tetragonal Mn2CoNi (I-4m2) by r²SCAN (remark: doubtful: it relaxed to a cell whose proportions differ from the given one's by over 8%) => net moment 2.4 μB per atom
tetragonal Mn2P (P4/nmm) by LAK (remark: not the ground state) => net moment 1.8 μB per atom
tetragonal Sr2Fe2OS2Br2 (I4/mmm) by r2SCAN+rVV10 => net moment 0.9 μB per atom
cubic Co2Si (Fm-3m), +1% isotropic strain within the (001) plane by LDA (remark: doubtful) => net moment 0.1 μB per atom
tetragonal SrCr2C2 (I4/mmm) by LDA => net moment 0.0 μB per atom
Sr2RuCdO6 (C2/m) by LAK => net moment 0.2 μB per atom
monoclinic V3S2Se3Te (Cm) by rVV10 => net moment 0.3 μB per atom
tetragonal Fe2PdPt (I-4m2) by HSE06 (remark: doubtful: this method may have relaxed the cell to another structure than the given one) => net moment 1.8 μB per atom
χ-WCo3 by r2SCAN+rVV10 => net moment 0.4 μB per atom
NaMnSb (P4/nmm) by r²SCAN => net moment 0.0 μB per atom
tetragonal MnSi2 (P4/mmm) by WC => net moment 0.1 μB per atom
SrCrF6 (P312) by rSCAN => net moment 0.2 μB per atom
tetragonal AgCo2BO4 (I-42m) by HSE12 (remark: not the ground state) => net moment 0.8 μB per atom
PtNi3O6 (R3) by GGA-PBEsol => net moment 0.0 μB per atom
tetragonal Pt3Ni2Au (P4/mmm), 7.5 GPa by GGA-PBEsol => net moment 0.4 μB per atom
cubic CoCu4Sn (F-43m) by AM05+SOC (remark: not the ground state; doubtful) => net moment 0.2 μB per atom
monoclinic CaMnTe2O8 (C2/m) by HSE06 => net moment 0.2 μB per atom
Hf2V2CN3 (P4/mmm) by r2SCAN-L (remark: doubtful) => net moment 0.4 μB per atom
orthorhombic Ca2MoCuN2 (Pmmm) by r²SCAN (remark: doubtful: two programs disagree under PBEsol) => net moment 0.4 μB per atom
triclinic AgMnInS3 (P1) by LDA => net moment 0.0 μB per atom
tetragonal PtRuCuAl (P42/mmc) by optPBE-vdW => net moment 0.1 μB per atom
Co5NiPt3 (P31m) by GGA-PBEsol => net moment 1.1 μB per atom
hexagonal CsGdO2 (P63/mmc) by HSE06 => net moment 1.8 μB per atom
trigonal Sc2ZrTiIn2 (P-3m1) by GGA-PBEsol => net moment 0.4 μB per atom
tetragonal IrCo2AlGa2 (I4mm) by LDA => net moment 0.0 μB per atom
tetragonal CaAuMnSi2 (I-4m2) by vdW-DF-cx => net moment 0.7 μB per atom
Hf2VTiN4 (Pmm2) by r²SCAN => net moment 0.2 μB per atom
MoRh2Al (I4/mmm) by WC => net moment 0.0 μB per atom
tetragonal Cr5S4 (I4/m) by r2SCAN+rVV10 (remark: not the ground state) => net moment 2.2 μB per atom
trigonal NiRe2O8 (P-3m1), +2% isotropic strain within the (0001) plane by r2SCAN+rVV10 => net moment 0.2 μB per atom
tetragonal LuTi2Mn3 (P4/mmm) by GGA-PBEsol => net moment 0.6 μB per atom
rhombohedral Ti2Te3 (R-3m) by rVV10 => net moment 0.4 μB per atom